{"formula": "CsSrSbBr6", "sg": "P312", "case": "neutral antisite antimony on the bromine sublattice, 27 atoms per supercell", "xc": "DFT (r2SCAN)", "total spin magnetic moment of the cell [μB]": 1.999, "maximum local spin moment [μB]": 0.721}
{"formula": "rutile tin dioxide", "case": "tin-site molybdenum, 1-in-8 replacement", "xc": "DFT (PBEsol)", "remark": "doubtful: the moment doesn't fit the electron count, so bands are partly filled on this k-mesh", "total spin magnetic moment of the cell [μB]": 1.626, "maximum local spin moment [μB]": 1.270}
{"formula": "RuFeP2", "sg": "Pmc2_1", "case": "neutral nitrogen in an interstitial position, 32 atoms per supercell", "xc": "HISS", "total spin magnetic moment of the cell [μB]": 4.923, "maximum local spin moment [μB]": 1.771}
{"formula": "potassium neodymium tungstate (KNdW2O8)", "sg": "C2/m", "case": "neutral tungsten vacancy (4-fold site), 24 atoms per supercell", "xc": "hybrid DFT (HSE06)", "total spin magnetic moment of the cell [μB]": 6, "maximum local spin moment [μB]": 2.826}
{"formula": "indium germanate (In2Ge2O7)", "sg": "Fd-3m", "case": "germanium-site gallium, 1-in-8 replacement", "xc": "DFT (PBEsol)", "total spin magnetic moment of the cell [μB]": 0.978, "maximum local spin moment [μB]": 0.067}
{"formula": "BaGa2O4", "sg": "Ama2", "case": "neutral Ba vacancy, 42-atom cell", "xc": "DFT (PBEsol)", "total spin magnetic moment of the cell [μB]": 2, "maximum local spin moment [μB]": 0.312}
{"formula": "RaBiO2I", "sg": "Cmcm", "case": "iodine-site tellurium, 1-in-8 replacement", "xc": "AM05", "total spin magnetic moment of the cell [μB]": 1}
{"formula": "strontium zirconate (SrZrO3)", "sg": "C2/m", "case": "neutral strontium vacancy, 40 atoms per supercell", "xc": "AM05", "total spin magnetic moment of the cell [μB]": 2, "maximum local spin moment [μB]": 0.476}
{"formula": "Zr3CoAl3Sn2", "sg": "P31m", "case": "neutral Co-on-Sn antisite, 27-atom cell", "xc": "DFT (PBEsol)", "total spin magnetic moment of the cell [μB]": 0.000, "maximum local spin moment [μB]": 0.000}
{"formula": "tellurium tetraiodide (TeI4)", "sg": "P-1", "case": "neutral iodine vacancy (site 3 of 4), 30 atoms per supercell", "xc": "rVV10", "total spin magnetic moment of the cell [μB]": 1, "maximum local spin moment [μB]": 0.284}
{"formula": "Al6As5Sb", "sg": "Pmm2", "case": "neutral antisite aluminum on the antimony sublattice, 72 atoms per supercell", "xc": "DFT (PBEsol)", "remark": "doubtful: the moment doesn't fit the electron count, so bands are partly filled on this k-mesh", "total spin magnetic moment of the cell [μB]": 1, "maximum local spin moment [μB]": 0.158}
{"formula": "NaUO4", "sg": "R-3m", "case": "neutral uranium vacancy, 24 atoms per supercell", "xc": "LDA+U", "total spin magnetic moment of the cell [μB]": 5.349, "maximum local spin moment [μB]": 0.613}
{"formula": "Sr3Al3Ge2SbO14", "sg": "P321", "case": "strontium-site scandium, 1-in-6 replacement", "xc": "DFT (PBEsol)", "total spin magnetic moment of the cell [μB]": 0.998, "maximum local spin moment [μB]": 0.171}
{"formula": "scandium(III) sulfide (Sc2S3)", "sg": "Fddd", "case": "sulfur-site antimony (site 2 of 2), 1-in-24 replacement", "xc": "TM", "total spin magnetic moment of the cell [μB]": 1, "maximum local spin moment [μB]": 0.255}
{"formula": "Cs4ClI3", "sg": "Cmmm", "case": "neutral chlorine self-interstitial, 32 atoms per supercell", "xc": "DFT (LDA)", "total spin magnetic moment of the cell [μB]": 1, "maximum local spin moment [μB]": 0.544}
{"formula": "Mg2AgInS4", "sg": "I-42m", "case": "sulfur-site bismuth, x_Bi = 12.5%", "xc": "DFT (LDA)", "remark": "doubtful", "total spin magnetic moment of the cell [μB]": 0.308, "maximum local spin moment [μB]": 0.152}
{"formula": "CaS2O6", "case": "calcium-site sodium in a sheet, 1-in-4 replacement", "xc": "MS1", "total spin magnetic moment of the cell [μB]": 1, "maximum local spin moment [μB]": 0.045}
{"formula": "monoclinic lanthanum tantalate", "case": "tantalum-site tin, x_Sn = 12.5%", "xc": "DFT (r2SCAN)", "total spin magnetic moment of the cell [μB]": 1, "maximum local spin moment [μB]": 0.480}
{"formula": "Cu2HgSiS2Se2", "sg": "C2", "case": "silicon-site vanadium, 1-in-4 replacement", "xc": "PBEsol+SOC", "remark": "doubtful: the moment doesn't fit the electron count, so bands are partly filled on this k-mesh", "total spin magnetic moment of the cell [μB]": 0.892, "maximum local spin moment [μB]": 1.037, "maximum on-site orbital magnetic moment (absolute value) [μB]": 0.036}
{"formula": "Al4P2AsSb", "sg": "Amm2", "case": "neutral Al-on-Sb antisite, 32-atom cell", "xc": "HLE17", "total spin magnetic moment of the cell [μB]": 0.011, "maximum local spin moment [μB]": 0.000}
{"formula": "Ba2TiRuO6", "sg": "I4/mmm", "case": "neutral oxygen self-interstitial, 30 atoms per supercell", "xc": "HSE03", "total spin magnetic moment of the cell [μB]": 6, "maximum local spin moment [μB]": 1.245}
{"formula": "Ruddlesden–Popper Sr3Ti2O7", "sg": "I4/mmm", "case": "strontium-site rhenium (9-fold site), 1-in-12 replacement", "xc": "BLYP", "total spin magnetic moment of the cell [μB]": 1.009, "maximum local spin moment [μB]": 0.847}
{"formula": "GeSiO4", "sg": "Cm", "case": "germanium-site boron, x_B = 25%", "xc": "DFT (PBEsol)", "total spin magnetic moment of the cell [μB]": 1, "maximum local spin moment [μB]": 0.222}
{"formula": "NiAl2O4", "sg": "Imma", "case": "neutral Li interstitial, 28-atom cell", "xc": "DFT (PBEsol)", "total spin magnetic moment of the cell [μB]": 6.997, "maximum local spin moment [μB]": 1.526}